With r2SCAN-D4//ωB97X-D3(BJ), we obtain for the gas-phase dissociative ionization e⁻ + SiCl(NMe2) → Si(NMe2)⁺ + Cl + 2 e⁻ (remark: not checked against measurements) a thermochemical threshold energy at 0 K of 11.04 eV.
Calculations on the band of the bend of OH bonded to In and Si (one mode per cell) at the reacting site after the step O-H* + InMe3 → O-InMe2* + CH4 on alpha-cristobalite SiO₂ (101) surface carrying 4.9 × 10¹⁴ single silanols/cm² (A_cell = 1.6 nm²) with rev-vdW-DF2 (remark: not checked against measurements; the product may have lower forms) yield an infrared intensity (per cell, field normal to the surface) of 55 km/mol.
With r2SCAN, we obtain for Ir (space group Fm-3m) (stretched equally in all directions within (111), thickness unconstrained) (remark: not checked against measurements; in r2SCAN an instability sets in before the peak) an ideal biaxial strength (first peak of the true stress) of 45.2 GPa, an engineering biaxial strain at the peak stress of 13 % and a ratio of the ideal strength to the biaxial modulus of 0.054.
Calculations on RuO4 adsorbed on bare NiSi(010) slab cut from the Pnma cell with b as its shortest edge (slab cell with a surface area of 1.13 nm²) with transition-state theory on r2SCAN+rVV10 (remark: not checked against measurements; the adsorbed molecule has a nearly broken bond; the slab has a lower form) yield a Arrhenius activation energy of molecular desorption (250 °C) of 7.70 eV, a log10 of the prefactor of molecular desorption in s⁻¹ (250 °C) of 17.7, a log10 of the rate constant of molecular desorption in s⁻¹ (150 °C) of -74.0, a log10 of the rate constant of molecular desorption in s⁻¹ (250 °C) of -56.4, a log10 of the rate constant of molecular desorption in s⁻¹ (350 °C) of -44.6 and a log10 of the rate constant of molecular desorption in s⁻¹ (450 °C) of -36.0.